(110) TiTaMo2 surface (P4mm), slab thickness = 11.1 Å by r²SCAN => workfunction 4.6 eV
(110) Hf2FeCu surface (Fm-3m), slab thickness = 6.7 Å by PBEsol => workfunction 4.1 eV
(11-20) Rh2Co4Pt surface (R3m), slab thickness = 3.9 Å by PBEsol => workfunction 4.7 eV
(100) CsCo2S2 surface (I4/mmm), slab thickness = 5.6 Å by TM => workfunction 3.4 eV
V5Cr4 (I4/mmm), (110) surface, 12.3 Å film by HSE06 => workfunction 5.0 eV
RuCo2Ni2Al5 (Amm2), (010) surface, 4.0 Å film by HSE06 (remark: doubtful) => workfunction 4.5 eV
(10-10) Ti2Si surface (P-62m), slab thickness = 11.8 Å by HSE06 => workfunction 3.9 eV
(110) Sc4Ni5Zn surface (P4/mmm), slab thickness = 6.6 Å by PBEsol => workfunction 3.9 eV
Mg5Pd6Sn (P2/m), (001) surface, 19.9 Å film by vdW-DF3-opt1 => workfunction 4.3 eV
thorium monocarbide, film with its surfaces parallel to the (001) planes, approximately 8 Å thick by HSE06 => workfunction 3.0 eV
ScNi, film with its surfaces parallel to the (110) planes, thickness ≈ 9 Å, Pt substituted for the outermost Ni by vdW-DF-C09 => workfunction 3.4 eV
(001) anticotunnite magnesium silicide surface, slab thickness = 16.0 Å by r²SCAN (remark: doubtful) => workfunction 3.6 eV
Y3Sb2Te, film with its surfaces parallel to the (10-10) planes, slab thickness ca. 11 Å, Miller indices {211} in the underlying cubic lattice, Sc substitution at the outermost Y positions by r²SCAN => workfunction 3.9 eV
(010) Ru3CuAl8 surface (Immm), slab thickness = 4.2 Å by r²SCAN => workfunction 3.7 eV
SnGeTe3 (P-31m), atomically thin sheet, 1L by r2SCAN+rVV10 (remark: doubtful) => workfunction 5.0 eV
HfTaTi2Se8 (Cm), atomically thin sheet, 2-layer by r2SCAN+SOC => workfunction 5.2 eV
(0001) Hf2CuZn6 surface (P-3m1), slab thickness = 11.1 Å by HSE12s => workfunction 4.4 eV
(110) Co4ZnGa3 surface (P4/mmm), slab thickness = 10.0 Å by HSE06 => workfunction 4.7 eV
TaNbCrRu, film with its surfaces parallel to the (110) planes, approximately 11 Å thick by SG4 => workfunction 4.5 eV
(11-20) SrIrZn2 surface (R-3m), slab thickness = 8.6 Å by MS-B86bl => workfunction 3.6 eV
CoAg2Al2 (R3m), (11-20) surface, 8.4 Å film by HSE06 => workfunction 4.3 eV
(110) Ir4Rh4Ni surface (I4/mmm), slab thickness = 11.3 Å by PBEsol => workfunction 5.3 eV
Y3ZnN (Cmcm), (100) surface, 3.5 Å film by LDA => workfunction 2.0 eV
(001) ScCo4Sn2Ge4 surface (I-42m), slab thickness = 8.3 Å by r²SCAN => workfunction 4.9 eV